Computed values

Calculations on Ru4GeSi3 (R3) with MACE-MPA-0 (machine-learned potential) yield a shear modulus (Hill average) of 107.2 GPa, a Young's modulus (Hill average) of 266.0 GPa, an elastic constant C11 of 341.4 GPa, an elastic constant C12 of 110.4 GPa, an elastic constant C13 of 73.20 GPa and an elastic constant C33 of 341.3 GPa. With HSE06@PBE, we obtain for a sheet of Ge4SSeTe2 (Pm) (2 layers) (remark: doubtful) an ionization energy of 4.77 eV. Calculations on the (110) surface plane of cobalt zinc germanide Co$_2$ZnGe (Fm-3m, No. 225) (t$_{film}$ = 4.0 Å) with DFT (LDA) yield a theoretical band gap of 0.00 eV. With DFT (LDA), we obtain for the (010) surface plane of GeSiN$_2$O (Cc, No. 9) (t$_{film}$ = 5.6 Å) an electron affinity of 4.30 eV. With DFT-PBE, we obtain for Se substituting for As in Ga3AsSb2 (P3m1) (1 in 4) a lattice constant a of 4.330 Å, a lattice constant c of 10.50 Å, a mean distance from the doped site to its 4 nearest neighbours of 2.664 Å and a change in volume per atom of 1.591 %. Calculations on Hg3BiSbS2Cl8 (Cm) with r²SCAN0+D4 yield a theoretical band gap of 4.68 eV. With DFT-PBE, we obtain for GaAlO3 (R-3) a formation energy of -2.41 eV per atom. Calculations on a neutral aluminum vacancy (site 2 of 3) in ordered Ga$_{0.5}$Al$_{0.5}$As (P3m1, No. 156) (supercell size: 48 atoms) with DFT-PBEsol (remark: doubtful: the moment doesn't fit the electron count, so bands are partly filled on this k-mesh) yield a net spin moment of the cell of 0.772 μB and a largest spin moment on one atom of 0.104 μB. Calculations on a neutral Ge vacancy in SiGeO4 (Cmmm) (under -2.25% of biaxial strain in the (001) plane ({001} on the underlying tetragonal axes), 24-atom cell) with DFT-PBEsol (remark: doubtful: the moment doesn't fit the electron count, so bands are partly filled on this k-mesh) yield a net spin moment of the cell of 3.095 μB and a largest spin moment on one atom of 0.563 μB. With DFT-PBEsol, we obtain for the zirconium tungsten carbide ZrWC$_2$ (P-6m2, No. 187) a density of states within about 0.2 eV of the Fermi level of 0.642 states/eV per atom and a mean Fermi velocity of 3.103 10⁵ m/s. With DFT-PBE, we obtain for the (110) surface plane of CsRbFCl (P4mm, No. 99) (t$_{film}$ = 9.5 Å) a theoretical smallest direct gap of 4.476 eV. Calculations on a neutral tellurium vacancy (4-fold site) in magnesium yttrium telluride MgY$_2$Te$_4$ (P-6m2, No. 187) (supercell size: 28 atoms) with DFT-PBE yield a mean outward shift of the defect site's first shell of neighbours of -0.268 Å and a largest shift of a host atom of 0.552 Å.